rhombohedral Ge3Si (space group R3m, #160)
functional: PBEsol
lowest optical phonon at the zone centre (negative if imaginary): 64.68 cm⁻¹

HgTe (space group P3221), +2.25% biaxial strain in the (0001) plane
functional: HSE06
calculated band gap: 0.7 eV
lab value: unstrained HgTe (phase not stated): band gap = 0.0 eV (zero-gap material)

tetragonal In2GaScN4 (space group I-4, #82)
functional: SevenNet-l3i5 (machine-learned potential)
volume: 15 Å³ per atom

MgGeSi2N4 (space group I-4)
functional: LDA
energy of formation: -0.9 eV per atom

rhombohedral InGa2AlO6 (space group R3, #146), ε_[11-20] = -3%, uniaxial
functional: MACE-MPA-0+D3(BJ) (machine-learned potential)
volume: 10 Å³ per atom

tetragonal CsCaIBr2 (space group P4/mmm, #123)
functional: PBE
bulk modulus: 18 GPa

orthorhombic Hf3TiSi4 (space group Cmmm, #65)
functional: AM05
volume: 18 Å³ per atom

rhombohedral MgCuGaAl3O8 (space group R3m, #160)
functional: PBEsol
net moment: 0.1 μB per atom